crystal, theory, remark, result, expt.
Pm-3m SrTiO3(100) on Cmce Bi2TeO6(010), r2SCAN+rVV10, -, work of separation 1.69 J m-2; smallest cross-interface atomic separation 2.00 Å; interface dipole potential -0.835 eV, -
a-BeSiO₃ deposited on GaN, r2SCAN with hybrid band edges, a learned potential made the glass, "valence band offset (VBO, barrier for holes) 1.53 eV", -
1L-PdSe₂/Rh(111), r2SCAN+rVV10, the sheet didn't stay whole, work of separation without relaxation 2.66 J m-2; equilibrium interlayer distance d_eq 2.05 Å; contact work function 5.21 eV; vacuum level with the sheet relative to that without it 0.0784 eV, -
"P-62m Pd₂Ge(10-10)/R-3m Pt₃Te₄(0001) interface, lattice match 2", r2SCAN+rVV10, -, smallest cross-interface atomic separation 2.61 Å; Φ(Pd₂Ge) − Φ(Pt₃Te₄) -0.0853 eV, -
Ia-3d Gd₃Ga₅O₁₂(110)/P-4m2 AlInAs₂(112) [zincblende (110)] interface, r2SCAN+rVV10 with HSE06 band edges, 4f levels left out, valence band offset E_v(Gd₃Ga₅O₁₂) − E_v(AlInAs₂) -2.41 eV; conduction band offset E_c(Gd₃Ga₅O₁₂) − E_c(AlInAs₂) 1.39 eV, -
Pm-3m TmAu(111)/P6₃/mcm Zr₅Al₃C(0001) interface, r2SCAN+rVV10, -, work of separation 3.20 J m-2; smallest cross-interface atomic separation 2.40 Å; Φ(TmAu) − Φ(Zr₅Al₃C) 0.677 eV, -
Pm-3m SrTl(111) on P63/mmc ScAl3C3(0001), r2SCAN+rVV10, -, smallest cross-interface atomic separation 2.70 Å; interface dipole potential 0.669 eV, -
Fm-3m NbN(100)/Amm2 BaTiO₃(100) interface, r2SCAN+rVV10, this method failed a lab check: work of separation, work of separation 1.80 J m-2, -
Fm-3m Pd(111)/F-43m LiAlGe(110), r2SCAN+rVV10 with HSE06 band edges, this method failed a lab check: a barrier's change between two metals on one substrate, Schottky barrier to the conduction band 0.127 eV; Schottky barrier to the valence band 0.198 eV, -
Fm-3m Al(111)/Fm-3m La(111) interface, r2SCAN+rVV10, -, work of separation 2.21 J m-2; smallest cross-interface atomic separation 2.91 Å; Φ(Al) − Φ(La) 0.716 eV, -
"Fm-3m Au(111) on P42/nmc HfO2(100), fit 4", r2SCAN+rVV10 with HSE06 band edges, this method failed a lab check: a barrier's change between two metals on one substrate, Schottky barrier to the conduction band 3.38 eV; Schottky barrier to the valence band 2.93 eV, "Au on HfO2: Schottky barrier for electrons 3.7 eV (film, internal photoemission)"
Pm-3m ScRh₃(100)/I4/mmm Rb₂CaH₄(001) interface, r2SCAN+rVV10, -, smallest cross-interface atomic separation 1.78 Å; interface dipole potential 4.14 eV, -
Ibam SiSe₂(010)/Fm-3m ZrO₂(110) interface, r2SCAN+rVV10 with HSE06 band edges, -, valence band offset E_v(SiSe₂) − E_v(ZrO₂) -0.0993 eV; conduction band offset E_c(SiSe₂) − E_c(ZrO₂) -2.44 eV, -
R-3 MgTiO₃(0001)/F-43m GaSb(111)A interface, r2SCAN+rVV10 with HSE06 band edges, -, valence band offset E_v(MgTiO₃) − E_v(GaSb) -4.47 eV; conduction band offset E_c(MgTiO₃) − E_c(GaSb) 0.179 eV, -
F-43m ZnTe(110)/Fd-3m ZnGa₂O₄(110) interface, r2SCAN+rVV10 with HSE06 band edges, -, valence band offset E_v(ZnTe) − E_v(ZnGa₂O₄) 3.18 eV; conduction band offset E_c(ZnTe) − E_c(ZnGa₂O₄) 0.793 eV, -
Ia-3 Gd₂O₃(110)/Fm-3m CaF₂(110) interface, r2SCAN+rVV10, -, work of separation 1.99 J m-2; smallest cross-interface atomic separation 2.21 Å; interface dipole potential -0.0322 eV, -
Fm-3m Co(111) on P-6m2 WC(11-20), r2SCAN+rVV10, -, work of separation 4.51 J m-2; smallest cross-interface atomic separation 1.91 Å; Φ(Co) − Φ(WC) 0.365 eV, -
"In₀.₈₁₂₅Ga₀.₁₈₇₅As₀.₈₁₂₅Sb₀.₁₈₇₅–InAs heterointerface, coherently strained to (001)-oriented InAs", HSE06 + spin-orbit coupling, -, conduction band offset E_c(InAs) − E_c(In₀.₈₁₂₅Ga₀.₁₈₇₅As₀.₈₁₂₅Sb₀.₁₈₇₅) -0.0476 eV; valence band offset E_v(In₀.₈₁₂₅Ga₀.₁₈₇₅As₀.₈₁₂₅Sb₀.₁₈₇₅) − E_v(InAs) 0.170 eV; calculated bandgap of In₀.₈₁₂₅Ga₀.₁₈₇₅As₀.₈₁₂₅Sb₀.₁₈₇₅ 0.178 eV; calculated bandgap of InAs 0.300 eV, -
bilayer with HfS₃ on top of WSeTe, r2SCAN+rVV10, "unreliable, as it has next to no gap", adhesion energy 17.7 meV/Å^2; van der Waals gap 3.66 Å; interface dipole energy 0.0512 eV, -
P-4m2 Si₃Ge(210) [diamond structure (310)]/P4₂/mnm TiO₂(100) interface, r2SCAN+rVV10 with HSE06 band edges, -, valence band offset E_v(Si₃Ge) − E_v(TiO₂) 2.70 eV; conduction band offset E_c(Si₃Ge) − E_c(TiO₂) 0.150 eV, -
Im-3m K(100) on I4/mmm Ba2HfS4(001), r2SCAN+rVV10 with HSE06 band edges, this method failed a lab check: a barrier's change between two metals on one substrate, Schottky barrier to the conduction band -0.448 eV; Schottky barrier to the valence band 2.07 eV, -
I4₁md NbAs(101)/C2/m BaBiO₃(10-1) interface, r2SCAN+rVV10, -, smallest cross-interface atomic separation 1.81 Å; interface dipole potential 0.0124 eV, -
Pnma NiGe(101)/Fm-3m Au(111) interface, r2SCAN+rVV10, -, work of separation 2.46 J m-2; smallest cross-interface atomic separation 2.51 Å; Φ(NiGe) − Φ(Au) -0.547 eV, -
W(110) on V2C(110) (ζ-Fe2N structure), r2SCAN+rVV10, -, work of separation 4.76 J m-2; adhesion energy W_ad (capped at twice the metal's surface energy) 4.76 J m-2; θ_c 77.5 degrees; interlayer distance at the interface 1.88 Å, -
R32 Ni₃Se₂(10-11)/P6/mmm TaB₂(10-11) interface, r2SCAN+rVV10, -, work of separation 1.67 J m-2; smallest cross-interface atomic separation 1.98 Å; Φ(Ni₃Se₂) − Φ(TaB₂) 0.126 eV, -
F-43m AlAs(110) on Pm-3m SrTiO3(110), r2SCAN+rVV10, -, work of separation 1.67 J m-2; smallest cross-interface atomic separation 1.82 Å; interface dipole potential 1.64 eV, -
"ZnMgS (25% Zn)–Ge heterointerface, coherently strained to (110)-oriented Ge", HSE06 + spin-orbit coupling, -, valence band offset E_v(Zn₀.₂₅Mg₀.₇₅S) − E_v(Ge) -2.97 eV; calculated bandgap of Zn₀.₂₅Mg₀.₇₅S 3.98 eV; calculated bandgap of Ge 0.716 eV, -
Im-3m Nb(110) on Pnma BaSi2O5(100), r2SCAN+rVV10, -, smallest cross-interface atomic separation 2.19 Å; interface dipole potential 3.90 eV, -
Bi(0001) on AlF3(10−10) (rhombohedral trifluoride structure), r2SCAN+rVV10, -, interlayer distance at the interface 2.53 Å, -
P-3m1 CaZn₂P₂(10-11)/Pm-3m SrTiO₃(100) interface, r2SCAN+rVV10 with HSE06 band edges, -, valence band offset E_v(CaZn₂P₂) − E_v(SrTiO₃) 3.12 eV; conduction band offset E_c(CaZn₂P₂) − E_c(SrTiO₃) 1.28 eV, -
F-43m BN(100)/Pm-3m BaSnO₃(100) interface, r2SCAN+rVV10 with HSE06 band edges, -, valence band offset E_v(BN) − E_v(BaSnO₃) 0.681 eV; conduction band offset E_c(BN) − E_c(BaSnO₃) 3.89 eV, -
I4/mmm HfH₂(101)/I-42d AgAlTe₂(110) interface, r2SCAN+rVV10, -, smallest cross-interface atomic separation 2.17 Å; interface dipole potential -0.801 eV, -